DFT results

KNa2VO4 (I-42m), at 2.5 GPa by r²SCAN => lattice constant a 5.692 Å, lattice constant c 7.009 Å, density 2.926 g/cm³, mean distance to the nearest neighbour 1.979 Å